First-principles data

At the PET-OMat-S (machine-learned potential) level, Cs4Pb4I3Cl9 in Pm, #6 ((100)-plane biaxial strain: +3%, cell clamped out of plane) shows a strain energy Es of 5.410 meV per atom and a ⟨σ∥⟩ (tension positive) of 0.653 GPa.

At the PET-MAD-S 1.6 (machine-learned potential) level, Bi2AlS4I in C2/m, #12 (ε_biax = +1% in the (001) plane) shows a strain energy Es of 1.278 meV per atom and a ⟨σ∥⟩ (tension positive) of 0.774 GPa.